Formula; Symmetry; Case; Theory; Remark; Result
monoclinic hafnia; P21/c; point defect Ru_Hf, -3 charge state, S = 1/2, symmetry close to C1; PBEsol on HSE06 geometries; this charge is never the stable one; "N↑ − N↓ summed over all Hf atoms -0.03 electrons; N↑ − N↓ summed over all O atoms 0.12 electrons; N↑ − N↓ summed over all Ru atoms 0.91 electrons"
silicon-I; -; point defect Zn_i, charge +1, spin 1/2, about Td symmetry, nucleus: Si with 4 Si at 2.36 to 2.42 Å and 1 Zn at 2.76 Å, 2.76 Å from the atom with the most spin, mean of 6 alike; PBEsol on HSE06 geometries; probably depends on the cell's size; N↑ − N↓ in the atom's Voronoi cell 0.016 electrons
ionizing collision of an electron with a free SrH2 molecule producing SrH + H⁺ + 2e; -; -; CCSD(T)//ωB97X-D3(BJ); not checked against measurements; thermochemical threshold E_th(0 K) 15.98 eV
gaseous LuBr; -; name: lutetium monobromide; binary-encounter-Bethe (BEB) theory on Hartree-Fock orbitals with an ωB97M-V threshold; "not checked against measurements; Hartree-Fock's electronic state may differ from DFT's"; "total electron-impact ionization cross section at the peak 9.18 Å²; peak position of the electron-impact ionization cross section 56 eV"